Simulation summary

crystal & symmetry & system & theory & result & experiment \\
\hline
rhombohedral indium gallium aluminum oxide (In$_2$GaAlO$_6$) & R3 & +2% uniaxial strain along [0001] & DFT (PBEsol) & cell parameter a 5.182 angstrom; lattice parameter c 13.85 angstrom; crystal density 6.533 g/cm^3; mean distance to the closest neighbouring atom 1.959 angstrom; minimum distance from Al to its nearest neighbors 1.896 angstrom; distance from Al to its farthest first-shell neighbor 2.009 angstrom & - \\
rutile GeO$_2$ & - & -1.5% uniaxial strain along [001] & DFT (PBE) & cell parameter a 4.493 angstrom; lattice parameter c 2.850 angstrom; crystal density 6.039 g/cm^3; mean distance to the closest neighbouring atom 1.878 angstrom; minimum distance from Ge to its nearest neighbors 1.878 angstrom; distance from Ge to its farthest first-shell neighbor 1.954 angstrom & unstrained GeO2 (tetragonal, P42/mnm): a = 4.396, c = 2.863 Å, density = 6.3 g/cm³ \\
tetragonal barium manganese cadmium oxide (Ba$_2$MnCdO$_4$) & P4/mmm & +2.4% biaxial strain in the (001) plane & DFT (PBEsol) & cell parameter a 3.945 angstrom; lattice parameter c 8.980 angstrom; crystal density 6.013 g/cm^3; mean distance to the closest neighbouring atom 2.214 angstrom; minimum distance from O to its nearest neighbors 1.912 angstrom; distance from O to its farthest first-shell neighbor 1.972 angstrom & - \\
cubic potassium zinc zirconium oxide (K$_2$ZnZrO$_4$) & F$\bar{4}$3m & at 1.5 GPa & DFT (PBE) & cell parameter a 8.883 angstrom; crystal density 2.831 g/cm^3; mean distance to the closest neighbouring atom 2.356 angstrom; minimum distance from O to its nearest neighbors 1.909 angstrom; distance from O to its farthest first-shell neighbor 1.938 angstrom; relative volume variation -2.311 % & - \\